elementary step *CO → *C + *O on Ru(101̄5) in the presence of 8.9 preadsorbed CO per nm², surface cell area 1.35 nm²
functional: harmonic transition-state theory on RPBE//rev-vdW-DF2
remark: the layer rearranges into a higher form than its reference, and a lower one may exist; the search may have missed a lower arrangement of the layer
log10 of the forward rate constant in s⁻¹ (200 °C): 0.7
log10 of the forward rate constant in s⁻¹ (300 °C): 2.8
log10 of the forward rate constant in s⁻¹ (400 °C): 4.3
log10 of the backward rate constant in s⁻¹ (300 °C, per site at unit coverages): 2.8

elementary step CC(O)CO* + * → CCO* + CO* on Mo(111)
functional: harmonic transition-state theory on optB88-vdW//rev-vdW-DF2
remark: the same calculation in rev-vdW-DF2 missed its lab check on barriers
log10 of the forward rate constant in s⁻¹ (200 °C): 7.1
log10 of the forward rate constant in s⁻¹ (300 °C): 8.2
log10 of the forward rate constant in s⁻¹ (400 °C): 9.0
log10 of the backward rate constant in s⁻¹ (300 °C, per site at unit coverages): 1.1

bond scission of adsorbed SiCl₃ that gives SiCl₂* and Cl* on rhodium (211)
functional: harmonic transition-state theory on rev-vdW-DF2
remark: this method missed its lab check on barriers; no saddle was found on the path
log10 of the forward rate constant in s⁻¹ (200 °C): 12.1
log10 of the forward rate constant in s⁻¹ (300 °C): 12.3
log10 of the forward rate constant in s⁻¹ (400 °C): 12.5
log10 of the backward rate constant in s⁻¹ (300 °C, per site at unit coverages): 2.4

reaction Ir(cod)(Cp)* + O* → Ir(cod)* + cyclo[CH(O)CHCHCHCH]* on Ir(211), cod: 1,5-cyclooctadiene
functional: harmonic transition-state theory on r²SCAN+rVV10//rev-vdW-DF2
remark: the same calculation in rev-vdW-DF2 missed its lab check on barriers; the path may rise further; a much lower path may exist; only an estimate, as no saddle converged
log10 of the forward rate constant in s⁻¹ (200 °C, per site at unit coverages): -5.1
log10 of the forward rate constant in s⁻¹ (300 °C, per site at unit coverages): -2.1
log10 of the forward rate constant in s⁻¹ (400 °C, per site at unit coverages): 0.1
log10 of the backward rate constant in s⁻¹ (300 °C, per site at unit coverages): -28.5